Calculated properties

Within r2SCAN+rVV10, B<sub>2</sub>CaCo<sub>2</sub>N [I4/mmm, tetragonal] is found to have a formation energy of -0.63 eV atom⁻¹.
ordered Hf<sub>3</sub>Nb<sub>3</sub>Sn<sub>0.5</sub>Si<sub>1.5</sub> [R-3, rhombohedral] was studied in GGA-PBEsol, where its formation energy equals -0.33 eV atom⁻¹.
Within HSE, AlAuSe<sub>2</sub> [I-42d, tetragonal] is found to have a formation energy of -0.61 eV atom⁻¹.
Al<sub>3</sub>Sc<sub>5</sub> [I4/mmm, tetragonal] was studied in HSE (remark: doubtful: it includes the strain energy of another functional's geometry), where its formation energy equals -0.38 eV atom⁻¹.
Within GGA-PBEsol, Ag<sub>2</sub>LiMgSc<sub>8</sub>Zn<sub>4</sub> [P2/m, monoclinic] is found to have a formation energy of -0.24 eV atom⁻¹.
Within HSE, Co<sub>5</sub>CuPt<sub>2</sub> [Cmmm, orthorhombic] (remark: doubtful: it relaxed to a cell whose proportions differ from the given one's by over 8%) is found to have a formation energy of -0.32 eV atom⁻¹.
Pb4Cd3Te2SSe4 [Cm] was studied in r²SCAN, where its formation energy equals -0.58 eV atom⁻¹.
Within MACE-MPA-0 (machine-learned potential), rutile GeO2 [P42/mnm] is found to have a formation energy of -1.78 eV atom⁻¹. Experiment gives it a formation enthalpy of -138.7 kcal/mol (tetragonal, 298 K).